Simulation summary

We ran MACE-MPA-0 (machine-learned potential) on Cd2Hg3Se5 in R3m and found that its volume is 30.8 Å^3/atom.